According to r2SCAN ΔSCF on r2SCAN+rVV10 geometries, a C atom (in a molecule with no bond to the surface; bonded to 3 H and N) of intact adsorbed MeNH2 on α-cristobalite SiO2(101) with 4.9 single silanols per nm² (coverage 0.61 per nm²) (remark: not checked against measurements) has a core-level C 1s binding-energy shift (relative to C bonded to 3 H and N in gaseous MeNH2) of -0.03 eV, an initial-state part of the C 1s shift (relative to C bonded to 3 H and N in gaseous MeNH2) of 0.83 eV and a final-state (screening) part of the C 1s shift (relative to C bonded to 3 H and N in gaseous MeNH2) of -0.86 eV.
At the r2SCAN+rVV10 level, one CO molecule in TiSi2O6 glass (lowest-energy interstitial site of one cell, centre 2.92 Å from the nearest pristine host atom, shortest contact with the host C···Ti 2.50 Å) (remark: not checked against measurements; a learned potential made the glass; bonds of the glass change) shows a solution energy E_sol (gas-phase reference, negative = bound) of -0.41 eV and a zero-point correction to the dissolution energy of 0.05 eV.